DFT results

r²SCAN gives delta-FeAl₃Si₂ [Pbcn] (elements: metals) an energy of the cheapest swap of two unlike atoms of 0.30 eV.
r²SCAN gives O4 Rh2 Sr1 [Pnma] (elements: metals) an energy of the cheapest swap of two unlike atoms of 3.73 eV.
r²SCAN predicts that MgAgAs-type LuPtSb (elements: metals) (remark: another defect is cheaper) has an energy of the cheapest swap of two unlike atoms of 4.95 eV.
r²SCAN predicts that Cu3MoAsSe3 [Pma2] (elements: metals) (remark: another defect is cheaper) has an energy of the cheapest swap of two unlike atoms of 2.51 eV.
r2SCAN+U+rVV10 gives PbFe₇(SO₄)₈(OH)₇·H₂O [P1] (elements: metals) an energy of the cheapest swap of two unlike atoms of 0.46 eV.
r²SCAN predicts that cubic Laves phase HfCo₂ (elements: metals) has an energy of the cheapest swap of two unlike atoms of 1.89 eV.
r²SCAN predicts that Ag1 Cu1 Ga2 O4 [P6̄m2] has an energy of the cheapest swap of two unlike atoms of 0.31 eV.
r²SCAN predicts that full-Heusler Ru₂HfSn (elements: metals) has an energy of the cheapest swap of two unlike atoms of 1.38 eV.
r²SCAN gives marcasite-type RuAs2 [Pnnm] (elements: metals) an energy of the cheapest swap of two unlike atoms of 5.71 eV.
r²SCAN predicts that Y2PtSn6 [Cmmm] (elements: metals) has an energy of the cheapest swap of two unlike atoms of 1.87 eV.
r2SCAN+rVV10 predicts that Sb2 Se2 Te1 [R3̄m] (elements: metals) has an energy of the cheapest swap of two unlike atoms of 1.26 eV.
r²SCAN gives Gd3 In5 [Cmcm] an energy of the cheapest swap of two unlike atoms of 1.28 eV.